NbCr4N5 (space group Immm, no. 71), at the lattice parameters of Ti4NbN5 by GGA-PBEsol -> net magnetization 1.03 Bohr magnetons per atom
Ag2TmB2C (space group I4/mmm, no. 139), at the lattice parameters of TmNi2B2C by GGA-PBE -> net magnetization 0.23 Bohr magnetons per atom
RhCoAs (space group P-62m, no. 189) by LAK -> net magnetization 0.58 Bohr magnetons per atom
CrFeNi2P2 (space group P-62m), +3% biaxial strain in the (0001) plane, other dimensions held by GGA-PBE -> net magnetization 0.72 Bohr magnetons per atom
Co7Ru (space group Amm2, no. 38), uniaxially strained by +2% along [010], zero transverse strain by GGA-PBE -> net magnetization 1.42 Bohr magnetons per atom
CuPtCo (space group I4mm, no. 107) by r²SCAN -> net magnetization 0.75 Bohr magnetons per atom
ReTiTe4 (space group P-6m2, no. 187), pressure: 3 GPa by optB86b-vdW -> net magnetization 0.03 Bohr magnetons per atom
SrV2C2 (space group P4mm), spins ferromagnetic by GGA-PBEsol -> net magnetization 0.08 Bohr magnetons per atom
VNaRb2O4 (space group P2_1/m, no. 11) by r²SCAN -> net magnetization 0.00 Bohr magnetons per atom
face-centered cubic Ni by SCAN -> net magnetization 0.74 Bohr magnetons per atom [observed: saturation moment per atom = 0.61 μB (fcc)]
GdFeO3 (space group Pnma) by PBE+U -> net magnetization 0.00 Bohr magnetons per atom [observed: saturation moment per atom = 0.0098 μB (orthoferrite, in a saturating field, weak ferromagnetic moment of canted antiferromagnet)]
CoPd3K4F12 (space group P-1, no. 2) by r²SCAN -> net magnetization 0.04 Bohr magnetons per atom
Co4YB4 (space group P4_2/nmc, no. 137) by GGA-PBE -> net magnetization 0.00 Bohr magnetons per atom
Ga3Ti2Hf3 (space group P6_3/mcm, no. 193), biaxially strained by +1.6% in the (0001) plane by GGA-PBE -> net magnetization 0.00 Bohr magnetons per atom
Mn2P2S3Se3 (space group R3, no. 146), biaxially strained by +0.5% in the (0001) plane by HSE -> net magnetization 0.00 Bohr magnetons per atom
NbVO4 (space group P-4m2, no. 115), at the lattice parameters of LuNbO4 by SCAN -> net magnetization 0.33 Bohr magnetons per atom